Crystal	Symmetry	Method	Remark	Result
NiMn₂Te₆	P3̄1m, trigonal	r2SCAN+rVV10	-	mean Bader basin volume (Ni) 12.4 Å³; mean Bader basin volume (Mn) 12.4 Å³; mean Bader basin volume (Te) 31.8 Å³
La₂Ir₄ZnSb₃	P4̄m2, tetragonal	r²SCAN	-	elastic constant (C11) 207 GPa; elastic constant (C12) 89.2 GPa; elastic constant (C13) 128 GPa; elastic constant (C33) 207 GPa; elastic constant (C44) 53.3 GPa; elastic constant (C66) 46.8 GPa
AgAsO₄	C2/c, monoclinic	r²SCAN	-	elastic constant (C44) 15.2 GPa; elastic constant (C55) 42.6 GPa; elastic constant (C66) 24.3 GPa; elastic constant (C15) -17.6 GPa; elastic constant (C25) 10.4 GPa; elastic constant (C35) -13.4 GPa
V₃CoRu₂	P4/mmm, tetragonal	r²SCAN	-	electrons per atom (filled shells, V 3d) 3.8; band centre from the Fermi level (filled shells, V 3d) -2.53 eV; electrons per atom (filled shells, Co 3d) 7.7; band centre from the Fermi level (filled shells, Co 3d) -2.80 eV; electrons per atom (filled shells, Ru 4d) 7.3; band centre from the Fermi level (filled shells, Ru 4d) -3.53 eV
Ni2In-type Rb₂S	-	r2SCAN+rVV10	-	distance to the next valence band 0.32 eV
Mn₂WGa	Fm3̄m, cubic	r²SCAN	-	interband ε2 (0.5 eV) 19; interband ε2 (0.75 eV) 22; interband ε2 (1 eV) 23; interband ε2 (1.25 eV) 23; interband ε2 (1.5 eV) 20; interband ε2 (2 eV) 18
Rh₂VGa	I4/mmm, tetragonal	r²SCAN	metallic, and in good metals electrons carry most of the heat	bulk over shear modulus 2.55; longitudinal sound speed 5.90 km/s; transverse sound speed 3.00 km/s; mean sound speed 3.36 km/s; Debye temperature 419 K; minimum lattice thermal conductivity 1.2 W/(m K)
PdPtAgB	R3m, rhombohedral	r²SCAN	-	unscreened plasma energy of free electrons 5.13 eV; least unscreened plasma energy over polarisations 4.65 eV; lowest plasmon 21.41 eV; plasmonic quality −ε1/ε2 at 633 nm 0.39; sunlight absorbed by an opaque piece 41 %; daylight through a 10 nm film 32 %
BaTi₆O₁₃	P1̄, triclinic	r²SCAN	-	shear modulus 70.0 GPa; Young's modulus 180 GPa; Poisson ratio 0.28; density 4.56 g/cm³; hydrostatic bulk modulus 136 GPa; universal anisotropy index 0.18
TiNiP	Pnma, orthorhombic	r²SCAN	-	reflectance (450 nm) 46 %; reflectance (550 nm) 51 %; reflectance (633 nm) 50 %; reflectance (650 nm) 50 %
Ra₂US₄	Pbam, orthorhombic	r2SCAN+rVV10 shifted to the HSE06 gap	-	refractive index at 589 nm (along a) 2.23; refractive index at 589 nm (along b) 2.22; refractive index at 589 nm (along c) 2.34
BaLaPd₄Sn₂	P6̄m2, hexagonal	r²SCAN	-	energy of formation -0.79 eV/atom
ZrReSi	P-62m	r²SCAN	-	colour CIELAB (L*) 78; colour CIELAB (a*) -1; colour CIELAB (b*) -1; colour CIELAB (C*) 1
Sc₅TiCu₄	P4/mmm, tetragonal	r²SCAN	-	field gradient Vzz (Ti) -0.04 ×10²¹ V/m²; field gradient's asymmetry (Ti) 0.00; quadrupole coupling size (Ti) 0.245 MHz; highest NQR line (Ti) 0.053 MHz
Li2V3SbO8	R-3m	r2SCAN+U	-	net moment 0.00 μB/atom
Ca₂Mg(PO₄)₂·2H₂O	P1̄, triclinic	r²SCAN	-	mean Bader charge (Ca) 1.66 e; mean Bader charge (Mg) 1.78 e; mean Bader charge (H) 0.65 e; mean Bader charge (P) 3.86 e; mean Bader charge (O) -1.54 e
CoIn2	P-1	r²SCAN	-	mean Bader basin volume (Co) 14.6 Å³; mean Bader basin volume (In) 20.5 Å³
YAgS2	P3m1	r2SCAN shifted to the HSE06 gap	-	refractive index at long wavelengths 2.45; electronic permittivity 6.00; refractive index at 589 nm 2.61; birefringence at long wavelengths 0.016; birefringence at 589 nm 0.025; Abbe number 12
PdH₂S₄O₁₄	P2₁/c, monoclinic	r2SCAN+rVV10	-	hole mass (along c) 2.0 m_e; hole mass (along b) 3.9 m_e
Pd₆PtAu	C2/m, monoclinic	r²SCAN	-	elastic constant (C44) 75.1 GPa; elastic constant (C55) 49.3 GPa; elastic constant (C66) 71.8 GPa; elastic constant (C15) -20.1 GPa; elastic constant (C25) -0.7 GPa; elastic constant (C35) 19.4 GPa
Au₂GaBr₆	C2/c, monoclinic	r2SCAN+rVV10	-	states at Fermi level with spin-orbit coupling 0.22 per eV per atom
Fr₂AgNbS₄	Fddd, orthorhombic	r2SCAN+rVV10	-	nearest neighbours (Nb–S) 2.30 Å; nearest neighbours (Ag–S) 2.53 Å; nearest neighbours (Fr–S) 3.58 Å
RhZn4	I4/m	r²SCAN	-	nearest neighbours (Zn–Zn) 2.63 Å; nearest neighbours (Rh–Zn) 2.64 Å
La₆Mg₂₃N	Fm3̄m, cubic	r²SCAN	-	elastic constant (C11) 65.6 GPa; elastic constant (C12) 29.3 GPa; elastic constant (C44) 33.2 GPa